Computed values

Q: What does MACE-MPA-0 (machine-learned potential) give for Rh2RuTa (P4/mmm)?
A: The volume is 14.9 Å³ per atom.

Q: What does HSE give for SrInSiH (P3m1)?
A: The volume is 21.4 Å³ per atom.

Q: What does HSE give for PdV5 (Cmmm) (at 3 GPa)?
A: The volume is 13.1 Å³ per atom.

Q: What does GGA-PBEsol give for zinc-blende beryllium telluride (+0.5% uniaxial strain along [001])?
A: The volume is 22.1 Å³ per atom.

Q: What does GGA-PBEsol give for Ca6S8Zr (Fm-3m)?
A: The volume is 23.3 Å³ per atom.

Q: What does GGA-PBEsol give for SbTeZn (Pmn21)?
A: The volume is 25.6 Å³ per atom.

Task: estimate the r2SCAN+rVV10 result for AcHgIO6 (P312) (+2% biaxial strain in the (10-10) plane).
Answer: volume 15.8 Å³ per atom

Task: estimate the HSE result for Au2IRb3 (Immm).
Answer: volume 47.8 Å³ per atom